Computed values

1. Cu2MnAlSe4 (space group I-4): DFT-r2SCAN magnetic moment 0.50 μB per atom
2. beta-Sr₂GeN₂: r2SCAN+rVV10 magnetic moment 0.00 μB per atom
3. BaW₂O₆ (space group No. 63): DFT-HSE06 magnetic moment 0.10 μB per atom
4. AlGeSe (space group R-3m): DFT-HSE06 magnetic moment 0.00 μB per atom
5. ThRu₃B₂ (space group No. 191): DFT-r2SCAN magnetic moment 0.00 μB per atom
6. Ba₃Zn₂Sb₄ (space group No. 12): DFT-r2SCAN magnetic moment 0.00 μB per atom
7. Gd₂HgO₄ (space group No. 12): DFT-r2SCAN (remark: the magnetic order is undecided) magnetic moment 0.00 μB per atom
8. bismuth titanium niobate (space group No. 4): r2SCAN+rVV10 magnetic moment 0.00 μB per atom